DFT results

hexagonal La2O3 (P-3m1), vacancy of O next to a vacancy of O, charge +1, spin 1/2, on the O site with 6 La at a mean 2.73 Å and the O site with 4 La at a mean 2.39 Å, about Cs symmetry, nucleus: La with 6 O at 2.35 to 2.71 Å, with the most spin by HSE (remark: hardly checked against measurements for such a metal; the orbital term is left out, and may be large; the isotropic part lacks core polarization) -> isotropic ¹³⁹La hyperfine coupling a 218 MHz, axial ¹³⁹La hyperfine coupling b (A∥ = a + 2b) 23.9 MHz